First-principles data

InGaZnO$_4$ (amorphous), O atom (neighbours Ga at 1.85 Å (which has 4 O), In at 2.12 Å (5 O), In at 2.15 Å (5 O); 3.6 Å from the defect) at an O vacancy (charge 0; the missing O was bonded to 3 In and 1 Ga; nearest metals Ga at 1.4 Å, In at 1.9 Å, In at 2.2 Å, In at 2.6 Å and Ga at 3.4 Å) by r2SCAN with a full core hole (remark: such values missed their lab check; a learned potential made the glass) => O K-edge absorption onset shift relative to the same atom without the defect -0.11 eV, shift of the intensity-weighted mean energy of the O K-edge absorption vs. the same atom with the defect absent 0.33 eV